DFT results

DFT (LDA) gives intermetallic Hf3Pt [Pm-3n] a mean density of states in a window of roughly ±0.2 eV centred on E_F of 1.079 states/eV per atom.